{"compound": "amorphous Ga2O3", "system": "Ga atom (bonded to 5 O; to 4 O without the defect; 2.35 Å from the defect) at interstitial H (charge +1; as a hydroxyl; nearest metals Ga at 2.3 Å, Ga at 2.4 Å, Ga at 2.5 Å, Ga at 2.7 Å and Ga at 3.1 Å)", "method": "r2SCAN", "remark": "such values missed their lab check; a learned potential made the glass", "⁷¹Ga quadrupole coupling constant (C_Q) [MHz]": -7.5, "asymmetry parameter of the nuclear quadrupole interaction": 0.45}
{"compound": "amorphous Ga-Zn-O with Ga:Zn = 1:1", "system": "Ga atom (bonded to 5 O; 3.22 Å from the defect) at an O vacancy holding one H (charge +1; as H on metal; the missing O was bonded to 3 Ga; nearest metals Ga at 1.7 Å, Ga at 2.0 Å, Ga at 2.7 Å, Zn at 3.2 Å and Zn at 3.2 Å)", "method": "r2SCAN", "remark": "such values missed their lab check; a learned potential made the glass", "⁷¹Ga quadrupole coupling constant (C_Q) [MHz]": -19.1, "asymmetry parameter of the nuclear quadrupole interaction": 0.64}
{"compound": "a-InGaZnO4 (cooling rate 3 K/ps)", "system": "Ga atom (bonded to 5 O at 1.83 to 2.18 Å), defect-free, melt-quenched sample 5", "method": "r2SCAN", "remark": "such values missed their lab check; a learned potential made the glass", "⁷¹Ga quadrupole coupling constant (C_Q) [MHz]": 12.4, "asymmetry parameter of the nuclear quadrupole interaction": 0.10}
{"compound": "amorphous 1:3:2 indium-gallium-zinc oxide", "system": "Ga atom (bonded to 4 O; 3.71 Å from the defect) at interstitial H (charge +1; as a hydroxyl; nearest metals Ga at 2.4 Å, Zn at 2.5 Å, Ga at 2.9 Å, In at 3.0 Å and In at 3.0 Å)", "method": "LAK on r²SCAN geometries", "remark": "such values missed their lab check; a learned potential made the glass", "⁷¹Ga quadrupole coupling constant (C_Q) [MHz]": -14.3}
{"compound": "amorphous 2:1:1 indium-gallium-zinc oxide", "system": "Ga atom (bonded to 4 O; 3.44 Å from the defect) at interstitial H (charge -1; as H on metal; nearest metals In at 1.9 Å, In at 1.9 Å, In at 2.9 Å, Zn at 3.3 Å and Ga at 3.4 Å)", "method": "LAK on r²SCAN geometries", "remark": "such values missed their lab check; a learned potential made the glass; usually not the lowest form at this charge", "⁷¹Ga quadrupole coupling constant (C_Q) [MHz]": 16.1}
{"compound": "amorphous In-Ga-Zn oxide (In:Ga:Zn = 2:2:1)", "system": "Ga atom (bonded to 4 O; 3.66 Å from the defect) at interstitial H (charge -1; as H on metal; nearest metals Zn at 1.7 Å, Ga at 1.7 Å, Ga at 3.1 Å, Ga at 3.4 Å and Zn at 3.5 Å)", "method": "HSE06 on r²SCAN geometries", "remark": "such values missed their lab check; a learned potential made the glass; usually not the lowest form at this charge", "⁷¹Ga quadrupole coupling constant (C_Q) [MHz]": 16.7}
{"compound": "amorphous 1:3:6 indium-gallium-zinc oxide", "system": "Ga atom (bonded to 4 O; 3.67 Å from the defect) at interstitial H (charge +1; as a hydroxyl; nearest metals Ga at 2.4 Å, In at 2.6 Å, In at 2.6 Å, Zn at 2.7 Å and Zn at 2.9 Å)", "method": "HSE06 on r²SCAN geometries", "remark": "such values missed their lab check; a learned potential made the glass", "⁷¹Ga quadrupole coupling constant (C_Q) [MHz]": 25.2}
{"compound": "amorphous In-Ga-Zn oxide (In:Ga:Zn = 1:1:2)", "system": "Ga atom (bonded to 5 O at 1.88 to 2.15 Å), defect-free, quenched sample 3", "method": "r2SCAN", "remark": "such values missed their lab check; a learned potential made the glass", "⁷¹Ga quadrupole coupling constant (C_Q) [MHz]": -26.7, "asymmetry parameter of the nuclear quadrupole interaction": 0.53}
{"compound": "amorphous In-Ga oxide (In:Ga = 2:1)", "system": "Ga atom (bonded to 6 O at 1.94 to 2.11 Å), defect-free, quenched sample 2", "method": "LAK on r²SCAN geometries", "remark": "such values missed their lab check; a learned potential made the glass", "⁷¹Ga quadrupole coupling constant (C_Q) [MHz]": 17.6}
{"compound": "amorphous In-Ga-O with In:Ga = 1:2", "system": "Ga atom (bonded to 4 O; 3.68 Å from the defect) at an O vacancy (charge 0; the missing O was bonded to 2 In and 2 Ga; nearest metals Ga at 1.5 Å, In at 1.9 Å, In at 2.3 Å, Ga at 2.5 Å and Ga at 3.4 Å)", "method": "r2SCAN", "remark": "such values missed their lab check; a learned potential made the glass", "⁷¹Ga quadrupole coupling constant (C_Q) [MHz]": 17.9, "asymmetry parameter of the nuclear quadrupole interaction": 0.61}
{"compound": "amorphous In-Ga-O with In:Ga = 1:5", "system": "Ga atom (bonded to 5 O at 1.90 to 2.06 Å), defect-free, melt-quenched sample 2", "method": "HSE06 on r²SCAN geometries", "remark": "such values missed their lab check; a learned potential made the glass; the sign means little, as η is near 1", "⁷¹Ga quadrupole coupling constant (C_Q) [MHz]": 16.1}
{"compound": "amorphous Ga-Zn-O with Ga:Zn = 1:5", "system": "Ga atom (bonded to 5 O; to 4 O without the defect; 3.64 Å from the defect) at an O vacancy holding one H (charge -1; as H on metal; the missing O was bonded to 2 Ga and 1 Zn; nearest metals Ga at 1.7 Å, Zn at 1.8 Å, Ga at 2.5 Å, Zn at 3.1 Å and Zn at 3.3 Å)", "method": "r2SCAN", "remark": "such values missed their lab check; a learned potential made the glass; metals trap two of the electrons, and in HSE06 such forms are almost never as stable as charge +1", "⁷¹Ga quadrupole coupling constant (C_Q) [MHz]": -26.5, "asymmetry parameter of the nuclear quadrupole interaction": 0.27}
{"compound": "amorphous Ga-Zn-O with Ga:Zn = 5:1", "system": "Ga atom (bonded to 5 O; 3.77 Å from the defect) at interstitial H (charge -1; as H on metal; nearest metals Ga at 1.5 Å, Ga at 2.0 Å, Ga at 3.2 Å, Zn at 3.3 Å and Ga at 3.6 Å)", "method": "r2SCAN", "remark": "such values missed their lab check; a learned potential made the glass; usually not the lowest form at this charge; includes a lasting rearrangement of the glass; the sign means little, as η is near 1", "⁷¹Ga quadrupole coupling constant (C_Q) [MHz]": 12.2, "asymmetry parameter of the nuclear quadrupole interaction": 0.91}
{"compound": "amorphous 3:1:2 indium-gallium-zinc oxide", "system": "Ga atom (bonded to 4 O; 3.75 Å from the defect) at interstitial H (charge -1; as H on metal; nearest metals In at 1.7 Å, In at 3.1 Å, In at 3.3 Å, Ga at 3.6 Å and Zn at 3.7 Å)", "method": "LAK on r²SCAN geometries", "remark": "such values missed their lab check; a learned potential made the glass; usually not the lowest form at this charge", "⁷¹Ga quadrupole coupling constant (C_Q) [MHz]": 10.1}
{"compound": "amorphous Ga-Zn-O with Ga:Zn = 2:1", "system": "Ga atom (bonded to 4 O at 1.83 to 1.90 Å) (the 3rd highest in coupling of 3 such), defect-free, melt-quenched sample 1", "method": "LAK on r²SCAN geometries", "remark": "such values missed their lab check; a learned potential made the glass", "⁷¹Ga quadrupole coupling constant (C_Q) [MHz]": -20.2}
{"compound": "amorphous 2:1:2 indium-gallium-zinc oxide", "system": "Ga atom (bonded to 4 O at 1.81 to 1.86 Å), defect-free, melt-quenched sample 3", "method": "LAK on r²SCAN geometries", "remark": "such values missed their lab check; a learned potential made the glass", "⁷¹Ga quadrupole coupling constant (C_Q) [MHz]": -12.4}
{"compound": "amorphous In-Ga-O with In:Ga = 3:1", "system": "Ga atom (bonded to 4 O; 3.62 Å from the defect) at interstitial H (charge -1; as a hydroxyl; nearest metals In at 2.4 Å, In at 2.5 Å, In at 2.6 Å, Ga at 2.9 Å and In at 2.9 Å)", "method": "r2SCAN", "remark": "such values missed their lab check; a learned potential made the glass; it may ionize in a larger cell; metals trap two of the electrons, and in HSE06 such forms are almost never as stable as charge +1", "⁷¹Ga quadrupole coupling constant (C_Q) [MHz]": 22.8, "asymmetry parameter of the nuclear quadrupole interaction": 0.74}
{"compound": "amorphous 2:1:3 indium-gallium-zinc oxide", "system": "Ga atom (bonded to 4 O; 3.43 Å from the defect) at an O vacancy (charge +2; the missing O was bonded to 2 In, 1 Ga and 1 Zn; nearest metals In at 2.2 Å, Ga at 2.3 Å, In at 2.3 Å, Zn at 2.9 Å and Zn at 3.4 Å)", "method": "HSE06 on r²SCAN geometries", "remark": "such values missed their lab check; a learned potential made the glass; includes a lasting rearrangement of the glass; the sign means little, as η is near 1", "⁷¹Ga quadrupole coupling constant (C_Q) [MHz]": -18.4}
{"compound": "amorphous 2:3:1 indium-gallium-zinc oxide", "system": "Ga atom (bonded to 4 O and 1 H; to 4 O without the defect; 1.83 Å from the defect) at interstitial H (charge -1; as H on metal; nearest metals In at 1.8 Å, Ga at 1.8 Å, Zn at 2.8 Å, Ga at 3.0 Å and In at 3.1 Å)", "method": "LAK on r²SCAN geometries", "remark": "such values missed their lab check; a learned potential made the glass; usually not the lowest form at this charge; the sign means little, as η is near 1", "⁷¹Ga quadrupole coupling constant (C_Q) [MHz]": 19.5}
{"compound": "amorphous Ga-Zn-O with Ga:Zn = 1:2", "system": "Ga atom (bonded to 4 O; 3.68 Å from the defect) at an O vacancy holding two H (charge +2; as one H on metal and a hydroxyl; the missing O was bonded to 2 Ga and 1 Zn; nearest metals Ga at 1.8 Å, Ga at 1.9 Å, Zn at 2.3 Å, Zn at 2.7 Å and Zn at 3.6 Å)", "method": "HSE06 on r²SCAN geometries", "remark": "such values missed their lab check; a learned potential made the glass", "⁷¹Ga quadrupole coupling constant (C_Q) [MHz]": 14.8}
{"compound": "amorphous In-Ga-O with In:Ga = 1:1", "system": "Ga atom (bonded to 4 O; 3.79 Å from the defect) at an O vacancy (charge +2; the missing O was bonded to 3 In and 1 Ga; nearest metals In at 2.2 Å, Ga at 2.3 Å, In at 2.5 Å, In at 2.6 Å and Ga at 3.8 Å)", "method": "r2SCAN", "remark": "such values missed their lab check; a learned potential made the glass", "⁷¹Ga quadrupole coupling constant (C_Q) [MHz]": -24.0, "asymmetry parameter of the nuclear quadrupole interaction": 0.14}
{"compound": "amorphous 3:2:1 indium-gallium-zinc oxide", "system": "Ga atom (bonded to 5 O; 3.49 Å from the defect) at an O vacancy (charge +2; the missing O was bonded to 2 In and 2 Ga; nearest metals In at 2.2 Å, Ga at 2.2 Å, Ga at 2.3 Å, In at 2.4 Å and In at 3.0 Å)", "method": "LAK on r²SCAN geometries", "remark": "such values missed their lab check; a learned potential made the glass; includes a lasting rearrangement of the glass", "⁷¹Ga quadrupole coupling constant (C_Q) [MHz]": 32.2}
{"compound": "amorphous 3:1:1 indium-gallium-zinc oxide", "system": "Ga atom (bonded to 4 O; 3.49 Å from the defect) at interstitial H (charge -1; as a hydroxyl; nearest metals Ga at 2.5 Å, In at 2.7 Å, In at 3.0 Å, In at 3.0 Å and In at 3.3 Å)", "method": "LAK on r²SCAN geometries", "remark": "such values missed their lab check; a learned potential made the glass; it may ionize in a larger cell; metals trap two of the electrons, and in HSE06 such forms are almost never as stable as charge +1; includes a lasting rearrangement of the glass", "⁷¹Ga quadrupole coupling constant (C_Q) [MHz]": 12.5}